First-principles data

a single Mg adatom on bare AlN(10-10) by r2SCAN+rVV10 -> distance to the nearest N atom (at its lowest site) 2.06 Å, height above the clean surface's outermost atom (at its lowest site) 1.81 Å, Bader charge (at its lowest site) 0.86 e, magnitude of its Hirshfeld spin moment (at its lowest site) 0.01 μB
lone Pt ad-atom directly on ZrN(100), with no layer in between by r2SCAN+rVV10 (remark: the program warned about an electronic state) -> distance to the nearest N atom (at the easiest hop's saddle) 2.29 Å, height above the clean surface's outermost atom (at the easiest hop's saddle) 1.94 Å, Bader charge (at the easiest hop's saddle) -0.94 e, magnitude of its Hirshfeld spin moment (at the easiest hop's saddle) 0.34 μB